Q: What does r²SCAN+rVV10 give for perovskite CaTiO3 with 2 K for Ca and 2 Nb for Ti in 8 formula units (one quasi-random cell, stress-free, space group Cc) (remark: not checked against measurements)?
A: The CN_eff(Ca) is 8, the largest deviation of Ca from its ideal lattice site is 0.41 Å, the mean distance between titanium and its coordinating neighbours is 1.940 Å, the d_min of Ti bonds is 1.806 Å, the CN_eff(Ti) is 5.5 and the largest deviation of Ti from its ideal lattice site is 0.19 Å.

Task: estimate the r²SCAN ΔSCF on r²SCAN+rVV10 geometries result for a surface Ga atom (bonded to 3 N, and to Cl of the adsorbate; 0.1 Å below the adsorbate-free surface's top heavy atom; Ga-N 1.89 to 1.99 Å, Ga-adsorbate Cl 2.25 Å; one of 2 alike) beside intact adsorbed TaCl5 on clean GaN(101̄0) (coverage 1.01 per nm²) (remark: its lab check passed, but had no case like this; partly dissociated, with a bond stretched by over 18%; its calibration, in a metal, may not carry over).
Answer: binding energy E_b of the gallium 2p3/2 level with respect to the vacuum level of the surface without adsorbates (calibrated to one measured line) 1122.50 eV

Task: estimate the HSE06 ΔSCF on r²SCAN geometries result for non-crystalline In–Ga–Zn oxide with [In]:[Ga]:[Zn] = 1:4:1 (defect-free, quenched sample 5) (remark: such values missed their lab check; a learned potential made the glass).
Answer: shift in mean XPS binding energy difference (O 1s − In 3d), referenced to crystalline In₂O₃ 0.11 eV, shift in mean XPS binding energy difference (O 1s − Ga 2p), referenced to crystalline β-phase Ga₂O₃ -0.27 eV and shift in mean XPS binding energy difference (O 1s − Zn 2p), referenced to crystalline ZnO -0.14 eV

Task: estimate the DFT-PBEsol result for Zn diffusion along the coincidence interface of Ru(0001) with Si-terminated 3C-SiC(111) (matched at 4:3 surface cells, rotated by 30°, SiC strained by 1.4% and 1.4%) (remark: the same calculation in r2SCAN missed its lab check; an idealized interface).
Answer: activation energy for diffusion along [21̄1̄0] (including any defect formation energy) 3.64 eV, activation energy for diffusion along [011̄0] (including any defect formation energy) 3.64 eV, activation energy difference relative to bulk diffusion, along the easiest direction -1.35 eV and minimum Q_gb plus segregation energy, relative to lattice diffusion -2.03 eV

Task: estimate the RPBE result for ZrN [Fm-3m] (in compression along [110], other stresses relaxed) (remark: past the first instability in r2SCAN).
Answer: true compressive stress at 22% compression 112.6 GPa, true compressive stress at 24% compression 123.5 GPa, true compressive stress at 26% compression 134.6 GPa, true compressive stress at 28% compression 141.0 GPa, true compressive stress at 29% compression 143.2 GPa and true compressive stress at 30% compression 150.7 GPa

Task: estimate the DFT-r2SCAN result for oxygen interstitial near the heterointerface of an amorphous Hf₀.₅Zr₀.₅O₂ film on amorphous SiO₂ (5.8 Å into the amorphous Hf0.5Zr0.5O2 from interface 2, bonded to 2 O at charge +2, bonded to 1 Hf + 2 Zr at charge -2) (remark: one site in one model; the defect moves or rebonds away from this site; not converged with the cell's size; its depth differs with its charge; the same calculation in HSE06 missed its lab check).
Answer: ε(0/-2) − E_VBM, a-Hf₀.₅Zr₀.₅O₂ 1.03 eV

Task: estimate the r²SCAN with a full core hole result for an O atom (neighbours Ga at 1.83 Å (which has 4 O), Ga at 1.92 Å (4 O), In at 2.36 Å (6 O), Zn at 2.42 Å (5 O)) in non-crystalline In–Ga–Zn oxide with [In]:[Ga]:[Zn] = 2:3:1 (defect-free, quenched sample 7, 1 eV broadening, energy scale calibrated to ZnO's measured peak) (remark: such values missed their lab check; a learned potential made the glass).
Answer: O K-edge absorption threshold (taken at a cross-section of 0.25 Mb) 532.48 eV, O K-edge XAS centroid (528–548 eV) 538.12 eV, X-ray absorption peak energy E_p (O K edge, 1st of 3 peaks) 534.3 eV, O K-edge photoabsorption peak location (no. 2 of 3) 536.6 eV and photon energy at the 3rd of 3 O K-edge absorption maxima 540.9 eV

Task: estimate the PBE0-D3(BJ)//ωB97X-D3(BJ) result for the pre-reaction complex of the gas-phase protolysis In(CH₃)₃ + CH₃CH(CH₃)OH → In(CH₃CH(CH₃)O)(CH₃)₂ + CH₄ (singlet) (remark: not checked against measurements).
Answer: relative enthalpy ΔH at 298 K (isolated reactants taken as zero) -47.5 kJ/mol